Simulation summary

BaVNiAs2 in I-4m2, no. 119 | MACE-MPA-0 (machine-learned potential) | E_form: -0.7 eV/atom
Sr2LaCu9 in C2/m, no. 12, V_Cu^0 (site 1 of 3), 36-atom supercell, referenced to the pure elements | PBEsol | formation enthalpy: 0.8 eV
InAuAs2 in C2/m, (010) surface, 7.4 Å film | r2SCAN | mean nearest-neighbour (NN) spacing: 2.567 Å | slab thickness between the outermost nuclei: 5.940 Å | shortest interatomic distance d_min: 2.456 Å
cubic cesium sodium iron chloride(110) surface, t_film = 14.5 Å | PBEsol | γ_surf: 0.2 J m⁻²
WTiMo2S8 in Pmm2, no. 25, Sb_Mo (site 2 of 2), 1 out of 4 | r2SCAN+D3(BJ)-ATM | substitutional energy: 4.2 eV
Lu3ScO6 in R-3, no. 148, La_Sc (site 1 of 2), 1 out of 4 | HSE06 | theoretical maximum gap around the Fermi energy: 5.421 eV | theoretical E_LUMO − E_HOMO: 5.421 eV
Pt5S4Se3Te3 in P1, no. 1, Cl_S (site 4 of 4), 1 out of 8 | HSE06+D3(BJ) | DOS within ~0.4 eV of E_F: 0.218 states/eV per atom
WMo3Se8 in Imm2, no. 44, V_Se^0 (site 2 of 4), 24-atom supercell, referenced to the pure elements | rVV10 | formation enthalpy: 2.9 eV
ScRh2NiB in P4/mmm, no. 123 | LDA | DOS within ~0.4 eV of E_F: 0.168 states/eV per atom
MgAg3Ga3 in R-3m, (11-20) surface, 8.3 Å film | r2SCAN | γ_surf: 0.8 J m⁻²
rock-salt americium phosphide(001) surface, t_film = 8.4 Å | MS-B86bl (remark: doubtful: it includes the strain energy of another functional's geometry) | γ_surf: 0.8 J m⁻²
Ta2NbW5Ge2Si14 in Amm2, no. 38, two solute atoms near each other | PBEsol | DOS within ~0.4 eV of E_F: 0.236 states/eV per atom | E_int of the pair (< 0 for attraction): 0.019 eV
InSbS in C2/m, no. 12, sheet, 2 ML | mTASK | hole effective mass m_h* harmonically averaged over directions: 2.086 mₑ
Mg3Cd5Se8 in Pm, neutral Se vacancy (site 4 of 6), 32-atom cell, from the pure elements | r2SCAN | formation enthalpy: 3.5 eV
NaCuMnSe2 in Cm, neutral Se-on-Cu antisite, 30-atom cell, from the pure elements | PBEsol | formation enthalpy: 1.2 eV
KPbF2Br in Cmcm, (110) surface, 10.8 Å film | PBEsol | γ_surf: 0.2 J m⁻²
In4AlAs2Sb3 in Imm2, no. 44 | PBEsol (remark: without LO-TO splitting) | top zone-centre optical mode: 312 cm⁻¹
Mg6ZnGa in I4/mmm, no. 139, Tl_Ga, 1 out of 5 | r2SCAN-L (remark: doubtful: it includes the strain energy of another functional's geometry) | substitutional energy: 0.6 eV
disilicon carbide (Si2C) in Cm, no. 8, N_C (site 1 of 4), 1 out of 12 | HSE06 | DOS within ~0.4 eV of E_F: 0.117 states/eV per atom
Ca3HfZr2N6(100) surface in C2/m, no. 12, t_film = 7.0 Å | LDA (remark: doubtful: it includes the strain energy of another functional's geometry) | γ_surf: 1.2 J m⁻²
CsHg2TlTeSe3 in P1 | PET-MAD-S 1.6+D3(BJ) (machine-learned potential) | polycrystalline transverse sound velocity: 1.116 km s⁻¹ | Debye temperature from elastic constants: 112.2 K
HgBr2 in P-3m1 | rev-vdW-DF2 | theoretical minimum vertical band gap: 1.574 eV [experiment: HgBr2 (Cmc21): band gap = 3.6 eV]
Cd2GeAs4 in Pnma, no. 62, Ga_Ge, 1 out of 4 | SevenNet-l3i5 (machine-learned potential) | substitutional energy: -0.3 eV
Ag in Fm-3m, (311) surface, 12.2 Å film | HSE06 | DOS within ~0.2 eV of E_F: 0.218 states/eV per atom